DFT results

r2SCAN+U predicts that ZnMnTiP3O12 (Cc) has an electron density of states mass of 2.9 m_e, an effective density of conduction states at 300 K of 1.3e+20 per cm³, a distance to the next conduction band of its spin of 0.33 eV, a distance to the conduction bottom of the other spin of 0.98 eV, a hole mass of 3.2 m_e and a hole density of states mass of 2.2 m_e.
r2SCAN predicts that InAlO3 (R-3) has an electron density of states mass of 0.31 m_e, an effective density of conduction states at 300 K of 4.3e+18 per cm³, a distance to the next conduction band of 3.16 eV, a hole mass of 2.8 m_e, a hole density of states mass of 10 m_e and an effective density of valence states at 300 K of 8.2e+20 per cm³.